DFT results

Within r²SCAN+rVV10, clean Si$_{0.5}$Ge$_{0.5}$(100)-p(2×2) with buckled dimers and adsorbed CH$_{4}$ (coverage 0.82 per nm², intact) (remark: one random arrangement of the alloy) is found to have a shortest nonbonded distance from adsorbate C to surface Si of 3.36 Å and a largest change in C-H bond length on adsorption of 0.004 Å. pyridine adsorbed on bare α-quartz SiO2(0001), closed by siloxane bridges (coverage 0.70 per nm², intact) was studied in r²SCAN+rVV10, where its shortest nonbonded distance from adsorbate C to surface Si equals 3.51 Å.